Calculated properties

Crystal  System  Functional  Remark  Result
substitutional C on an O site with added H near the amorphous HfO₂/amorphous In₂O₃ interface  2.3 Å from interface 1 on the amorphous In₂O₃ side  HSE06  one site in one model; includes a wider rearrangement of the stack; an unsure charge correction; the passivant doesn't stay bonded at the defect; its depth differs with its charge; not checked against measurements  ΔE_pass relative to H₂ molecules, E_F at mid-gap of a-In₂O₃ (negative = exothermic) -1.63 eV
substitutional N on an O site with added H near the amorphous Al₂O₃/amorphous In₃GaZn₂O₈ interface  6.9 Å from interface 1 on the amorphous In₃GaZn₂O₈ side  HSE06  one site in one model; includes a wider rearrangement of the stack; an unsure charge correction; its depth differs with its charge; not checked against measurements  ΔE_pass relative to H₂ molecules, E_F at mid-gap of a-In₃GaZn₂O₈ (negative = exothermic) -2.15 eV
ordinary Si-Si bond with an additional hydrogen atom close to the interface between SiO₂ and fully relaxed Si₀.₅Ge₀.₅(001)  at a depth of 0.7 Å in the Si₀.₅Ge₀.₅ from interface 2  r2SCAN  one site in one model; not checked against measurements  defect passivation energy with a reservoir of H₂ molecules and a mid-gap Fermi level in Si₀.₅Ge₀.₅ (negative for an exothermic reaction) 0.99 eV
V_O–2H complex near the a-HfO₂/a-SiO₂ interface in model 2  1.0 Å from interface 1 on the amorphous HfO₂ side  HSE06  one site in one model; a lower structure may be missing; the passivant doesn't stay bonded at the defect; a nearby site is lower; a lower state of another sort isn't counted; not checked against measurements  ΔE_pass relative to H₂ molecules, E_F at mid-gap of a-HfO₂ (negative = exothermic) -0.41 eV
F on N's site with added H near the interface of Si3N4 on the polar faces of GaN  at a depth of 6.1 Å in GaN, measured from interface 1 between its Ga face (0001) and Si₃N₄  HSE06  one site in one model; not checked against measurements  defect passivation energy with a reservoir of H₂ molecules and a mid-gap Fermi level in GaN (negative for an exothermic reaction) 0.78 eV
Sn on Ga's site with added H near the interface of amorphous Al2O3 on β-Ga2O3(-201)  site 2.3 Å deep in the β-Ga₂O₃ layer from interface 1  HISS  one site in one model; its depth differs with its charge; not checked against measurements  passivation reaction energy (negative if exothermic) exchanging atoms with H2 molecules (Fermi level at mid-gap of β-Ga2O3) -0.73 eV
O on N's site with added H near the interface of Al2O3 on GaN(0001)  at a depth of 0.9 Å in GaN, measured from interface 1 between its Ga face (0001) and Al₂O₃  r2SCAN  one site in one model; not checked against measurements  defect passivation energy with a reservoir of H₂ molecules and a mid-gap Fermi level in GaN (negative for an exothermic reaction) 0.17 eV
hydrogen–oxygen-vacancy complex in the vicinity of the Si(001)–HfSiO₄ interface  in amorphous HfSiO₄, 0.4 Å from interface 1, where the upper (001) face of Si meets HfSiO₄  HSE06  one site in one model; not checked against measurements  passivation reaction energy ΔE_r (products minus reactants, H₂ molecules as the atom reservoir, E_F at mid-gap of Si) -0.32 eV
Zn vacancy with added 2 H near the interface of amorphous Al2O3 on ZnO(11-20)  at a depth of 2.3 Å in the ZnO from interface 1  r2SCAN  one site in one model; not checked against measurements  defect passivation energy with a reservoir of H₂ molecules and a mid-gap Fermi level in ZnO (negative for an exothermic reaction) -4.89 eV
P_Si–H near the interface of HfO₂/SiO₂ on Si₀.₇₅Ge₀.₂₅(001) biaxially strained to Si  distance into Si₀.₇₅Ge₀.₂₅ from interface 1: 7.3 Å (upper (001) face of Si₀.₇₅Ge₀.₂₅, SiO₂ overlayer)  HSE06  one site in one model; the passivant doesn't stay bonded at the defect; its depth differs with its charge; not checked against measurements  defect passivation energy with a reservoir of H₂ molecules and a mid-gap Fermi level in Si₀.₇₅Ge₀.₂₅ (negative for an exothermic reaction) 1.13 eV